| formula | symmetry | system | theory | remark | result |
|---|---|---|---|---|---|
| V2SiO4 | Fd-3m | temperature: 300 | r2SCAN+U | without scattering by spins | lattice thermal conductivity in its best direction at 300 K by the Boltzmann equation in r2SCAN+U 35.47 W/(m K); mean lattice thermal conductivity with one isotope of each element at 300 K by the Boltzmann equation in r2SCAN+U 35.54 W/(m K); lattice thermal conductivity along a at 300 K by the Boltzmann equation in r2SCAN+U 35.47 W/(m K); lattice thermal conductivity along b at 300 K by the Boltzmann equation in r2SCAN+U 35.47 W/(m K); lattice thermal conductivity along c at 300 K by the Boltzmann equation in r2SCAN+U 35.47 W/(m K) |
| PbCu2O2 | C2/c, no. 15 | temperature: 300 | r2SCAN+U | - | lattice thermal conductivity in its best direction at 300 K by the Boltzmann equation in r2SCAN+U 3.47 W/(m K); mean lattice thermal conductivity with one isotope of each element at 300 K by the Boltzmann equation in r2SCAN+U 2.85 W/(m K); share of the heat-carrying phonons' scattering that is by four-phonon collisions at 300 K by the Boltzmann equation in r2SCAN+U 20.6 %; free path beyond which half of the heat is carried at 300 K by the Boltzmann equation in r2SCAN+U 18.6 nm; lattice thermal conductivity along a at 300 K by the Boltzmann equation in r2SCAN+U 3.35 W/(m K); lattice thermal conductivity along b at 300 K by the Boltzmann equation in r2SCAN+U 2.48 W/(m K) |
| KMoO2 | R-3m | temperature: 300 | r2SCAN+U | without scattering by spins | lattice thermal conductivity in its best direction at 300 K by the Boltzmann equation in r2SCAN+U 16.13 W/(m K); mean lattice thermal conductivity with one isotope of each element at 300 K by the Boltzmann equation in r2SCAN+U 13.48 W/(m K); lattice thermal conductivity along a at 300 K by the Boltzmann equation in r2SCAN+U 16.13 W/(m K); lattice thermal conductivity along b at 300 K by the Boltzmann equation in r2SCAN+U 16.13 W/(m K); lattice thermal conductivity along c at 300 K by the Boltzmann equation in r2SCAN+U 6.52 W/(m K) |
| Cu4ZnTa3O12 | R3, no. 146 | temperature: 300 | r2SCAN+U | without scattering by spins | lattice thermal conductivity in its best direction at 300 K by the Boltzmann equation in r2SCAN+U 2.82 W/(m K); mean lattice thermal conductivity with one isotope of each element at 300 K by the Boltzmann equation in r2SCAN+U 2.58 W/(m K); lattice thermal conductivity along a at 300 K by the Boltzmann equation in r2SCAN+U 2.44 W/(m K); lattice thermal conductivity along b at 300 K by the Boltzmann equation in r2SCAN+U 2.44 W/(m K); lattice thermal conductivity along c at 300 K by the Boltzmann equation in r2SCAN+U 2.82 W/(m K) |